Simulation summary

According to DFT-PBEsol, Ir2PdTa3 in P4/mmm, #123 has a density of states within about 0.2 eV of the Fermi level of 0.726 states/eV per atom, a shear modulus (Hill average) of 112.5 GPa, a Young's modulus (Hill average) of 296.3 GPa, an elastic constant C11 of 467.1 GPa, an elastic constant C12 of 140.4 GPa and an elastic constant C13 of 189.3 GPa. At the DFT (r2SCAN) level, ZnCu2CrN in P4/mmm, #123 shows a net magnetic moment of 0.60 μB/atom. At the DFT (LDA) level, FeYSrBaO6 in F-43m, #216 (remark: doubtful: it includes the strain energy of another functional's geometry) shows a formation energy of -2.85 eV/atom. At the MACE-MPA-0 (machine-learned potential) level, PtHfSr2O6 in Fm-3m, #225 shows a volume of 13.4 Å³/atom. At the r2SCAN+D3(BJ) level, MnBaAs in P4/nmm, #129 shows a density of states within about 0.2 eV of the Fermi level of 0.657 states/eV per atom, a spin polarisation near the Fermi level of -0.51 % and a largest spin moment on one atom of 3.114 μB. According to GW (G0W0@HSE06), Sb7O5F11 in C2, #5 (under 5 GPa pressure) has a computed smallest direct gap of 5.851 eV. According to DFT (r2SCAN), Cu6Ni5Mn in Immm, #71 has a volume of 11.2 Å³/atom. According to GW (G0W0@r2SCAN), HfGeN2O in Cc, #9 (under biaxial strain of -1.5% in the (001) plane, other dimensions fixed) has a computed band gap of 5.00 eV. According to MS1, C14H14N4O4 in P-1, #2 (under 2 GPa pressure) has a computed smallest direct gap of 2.180 eV. At the HSE12s level, Cu2VZrSi4 in P4mm, #99 shows a volume of 13.9 Å³/atom. According to DFT (LDA), Zn4SnTe5 in R-3m, #166 has a computed band gap of 0.00 eV. At the vdW-DF3-opt2 level, Li3InSc8Ni4 in I4/mmm shows a density of states within about 0.4 eV of the Fermi level of 0.848 states/eV per atom. According to vdW-DF-C09, Al2RuTi in F-43m, #216 ((111) in-plane biaxial strain of +0.75%) has a mean electron effective mass of 0.42 m_e. According to DFT (r2SCAN), Cu4Ru2NbTa in Pmm2, #25 (uniaxial strain ∥ [001]: +1%) has a computed band gap of 0.00 eV. At the r2SCAN+SOC level, HfAu4 in I4/m shows a density of states within about 0.2 eV of the Fermi level of 0.239 states/eV per atom. According to PET-MAD-S 1.6 (machine-learned potential), BiInTa6 in Pm-3, #200 (remark: without LO-TO splitting) has a highest zone-center phonon frequency of 192 cm-1.